LaCuOS (P4/nmm), (100) surface, 8.0 Å film | PBE+D3(BJ) | calculated bandgap 1.74 eV [lab value: bulk LaCuOS (ZrCuSiAs type, P4/nmm): band gap 3.1 eV (direct)]
O2Ti(B) (C2/m), (001)-oriented surface, 12.5 Å film | PBEsol | calculated bandgap 2.52 eV [lab value: TiO2 (TiO2 (B), C2/m): band gap 3.0 eV (n-type)]
Mn (Fm-3m), (001)-oriented surface, 14.0 Å film | LDA (remark: doubtful) | calculated bandgap 0.00 eV [lab value: bulk Mn (β, P4132): band gap 0 eV (metallic, no gap)]
zinc-blende AlAs, (110)-oriented surface, 12.2 Å film | PBE | calculated bandgap 1.03 eV [lab value: bulk AlAs (F-43m): band gap 2.16 eV (298 K)]